DFT results

formula, space group, method, remark, result
TiOs2Be, "Fm-3m, No. 225", PBEsol, -, ΔEf -0.21 eV atom⁻¹
DyThNi3P3O, P4/nmm, r2SCAN, 4f moments left out, net magnetization 0.00 Bohr magnetons per atom
IrTeSe, "Pnma, No. 62", HSE06, -, calculated direct gap Eg^dir 1.04 eV
LuMgHf2N4, Imma, PBEsol, -, mean atomic volume 11.6 A^3/atom
CeHf3O8 (102), "P-1, No. 2", r2SCAN, -, surface energy 1.26 J/m2
Ho3OsO7, "C2221, No. 20", HSE06, without scattering by spins, "a-axis lattice thermal conductivity at 300 K (BTE, HSE06) 2.04 W/m-K; κL along b at 300 K (BTE, HSE06) 1.99 W/m-K; κL along c at 300 K (HSE06, phonon BTE) 3.09 W/m-K; average lattice thermal conductivity without isotope scattering at 300 K from the Boltzmann transport equation using HSE06 2.38 W/m-K; largest eigenvalue of the κl tensor at 300 K (HSE06 + BTE) 3.09 W/m-K"
ZnBeTe2, R3m, HSE06, -, calculated electronic band gap 2.61 eV
RbBiO3, Fd-3m, r2SCAN, -, ρ_calc 6.59 g/cm³; energy relative to the most stable decomposition products 32 meV per atom; E_coh 3.54 eV atom⁻¹
RuAs4, P21/c, HSE06, -, calculated direct gap Eg^dir 0.95 eV
LiHf2S4, Fd-3m, r2SCAN, -, shear elastic modulus 24 GPa; Young's modulus E 64 GPa
Al3B8, "P6/mmm, No. 191", r2SCAN, -, mean atomic volume 8.9 A^3/atom
Li4MgC18As, P-6m2, "a learned potential, on a structure that the potential relaxed and DFT didn't", -, "mean atomic volume of the structure optimised with a machine-learned potential and not with DFT 9.81 A^3/atom; MLFF formation energy E_form of the MLFF-optimised structure without DFT re-optimisation -0.096 eV atom⁻¹; energy relative to competing phases from a machine-learning potential, on a geometry optimized with the potential but not with DFT 54 meV per atom"